DFT results

r²SCAN-L gives CuCdAlS₃ (Cm, no. 8) (remark: doubtful: it includes the strain energy of another functional's geometry) a formation energy of -0.87 eV per atom.
PET-OMat-S (machine-learned potential) gives Zr₃Sb (Pm3̄m, no. 221) a formation energy of -0.41 eV per atom.